crystal, symmetry, case, theory, remark, result
IrNi7Si4, P-3m1, -, revPBE, -, density of states within about 0.4 eV of the Fermi energy 0.542 states/eV per atom
TaWMo2Se8, "P-6m2, hexagonal", "biaxial ε∥ = -2.4%, (0001) plane", GFN1-xTB (tight binding), -, cell volume per atom 18.5 Å³ per atom
Cu2HgCl4, "I-42m, tetragonal", -, PBEsol, -, bulk modulus B0 19 GPa
fluorite-type Al2Cu, -, "biaxial ε∥ = -3%, (001) plane", PBE, without LO-TO splitting, highest phonon wavenumber at q = 0 (without LO–TO splitting) 319 1/cm
Nb2SiS, Imm2, -, PW91, doubtful, density of states within about 0.2 eV of the Fermi energy 0.192 states/eV per atom
InSc3O6, "Cm, monoclinic", "biaxial ε∥ = +3.6%, (010) plane", PBE, -, conduction-band effective mass 0.58 m0
SnSSe, "Cc, monoclinic", "ε_[010] = +0.8%, uniaxial", LDA, doubtful, directional harmonic mean hole mass ⟨1/mh*⟩⁻¹ 0.507 m0
NaLiS2, "P3m1, trigonal", "ε_biax = +1.5% in the (0001) plane, all other strains zero", PET-OMat-S (machine-learned potential), -, elastic strain energy 2.061 meV per atom; average in-plane stress (tensile positive) 1.060 GPa
InGaPSb, "P3m1, trigonal", "ε_biax = +2.4% in the (0001) plane, all other strains zero", PBE+D3(BJ), -, elastic strain energy 12.28 meV per atom; average in-plane stress (tensile positive) 3.081 GPa
WCr7, "P2/m, monoclinic", -, PET-OMat-S (machine-learned potential), -, lowest Γ-point phonon frequency excluding acoustic modes (imaginary reported as negative) 121.4 1/cm
VAsO5, P-1, +1% biaxial strain in the (001) plane, LDA, doubtful, directional harmonic mean hole mass ⟨1/mh*⟩⁻¹ 6.121 m0
TiSiC2, "R3m, rhombohedral", "ε_[0001] = +1.6%, uniaxial", GW (G₀W₀@PBE), -, theoretical energy gap 1.71 eV
YGa3Al4N8, Pm, -, LDA, -, directional harmonic mean hole mass ⟨1/mh*⟩⁻¹ 2.550 m0
Ga5AlP6, "P3m1, trigonal", -, PBEsol, -, conduction-band effective mass 0.34 m0
Ga5AlAs6, R3, "+3.6% biaxial strain in the (0001) plane, other dimensions held", PBE, -, mean nearest-neighbour (NN) spacing 2.533 Å; shortest Al–neighbor distance in the first coordination shell 2.523 Å; maximum first-shell bond length around aluminum 2.550 Å
Zr2CN, "P4/mmm, tetragonal", "ε_[100] = +2.25%, uniaxial", vdW-DF-cx, -, cell volume per atom 12.5 Å³ per atom